Computed values

- orthorhombic ZnRhF7 (Imma): r²SCAN (remark: the magnetic order is undecided) largest atomic moment 0.96 μB, magnetisation 0.00 T, lead of parallel spins over the best other order -1 meV per magnetic atom
- rhombohedral lanthanum aluminate: derived from G0W0 with the Bethe-Salpeter equation (from r²SCAN) theoretical mismatch between the optical gap and 5.2 eV 0.50 eV
- tetragonal LaMn2Ga2 (I4/mmm): r²SCAN theoretical band gap 0.00 eV
- Sr2Fe2O5 (Ima2): r²SCAN+rVV10 formation energy -2.44 eV/atom; vs measured: formation enthalpy = -509.6 kcal/mol (298 K)
- orthorhombic Mg2Al2SbN5 (Pna2_1): r²SCAN+rVV10 formation energy -1.00 eV/atom
- CaPd4Cd3 (I4/mmm): r²SCAN volume 17.7 Å³/atom
- trigonal MnTiI4 (P-3m1), double counting: following, kelvin: 300: PBEsol+DMFT at 300 K magnetic ions' share of the states at the poorer edge of the gap by DMFT, taken as 0 if there is no gap or a wide band sets it 89 %
- tetragonal MnNi9Ga2 (P4/mmm): r²SCAN density 9.00 g/cm³, energy above competing phases 6 meV/atom, cohesive energy 4.48 eV/atom, states at Fermi level 0.57 per eV per atom